r2SCAN+rVV10//rev-vdW-DF2 run on reaction Ru(C6H6)(chd)* + O* → Ru(cyclo[CH2CHCHCHCHCH])(C6H6)* + OH* on Ru(0001) precovered with 7.5 O per nm², 1.59 nm² cell, chd: 1,3-cyclohexadiene (remark: the same calculation in rev-vdW-DF2 missed its lab check on clean surfaces' barriers) finished: energy barrier measured from the isolated adsorbed reactants = 1.55 eV